Simulation summary

| Compound | Space group | Functional | Result |
|---|---|---|---|
| Y4AuPTe2 | P2/m | r²SCAN+rVV10 | field gradient Vzz (P) 0.60 ×10²¹ V/m²; field gradient's asymmetry (P) 0.61 |
| MnCo3Ga2 | Cmmm | r²SCAN | field gradient Vzz (Mn) -1.81 ×10²¹ V/m²; field gradient's asymmetry (Mn) 0.54; quadrupole coupling size (Mn) 14.5 MHz; highest NQR line (Mn) 4.13 MHz; field gradient Vzz (Ga) 1.01 ×10²¹ V/m²; field gradient's asymmetry (Ga) 0.17 |